PBEsol gives orthorhombic F7 Ga2 K1 [Cmmm, no. 65] (fixed KSc2F7 cell) a wavenumber of the lowest-lying optical phonon at the Brillouin zone centre (negative if imaginary) of -75.86 cm-1, an orientationally averaged electronic relative permittivity εr,∞ of 2.485 and a static refractive index n(0) averaged over directions of 1.576.